With r²SCAN+D3(BJ), we obtain for PtZr2Se3Te2S (space group No. 8) an average distance from the Pt site to its 6 nearest neighbors of 2.614 Å.